Crystal & Functional & Single-crystal elastic constant C33 [GPa] & Single-crystal elastic constant C44 [GPa] & Single-crystal elastic constant C66 [GPa] \\
\hline
orthorhombic GdFeO3 & LAK & 292 & 89.8 & 114 \\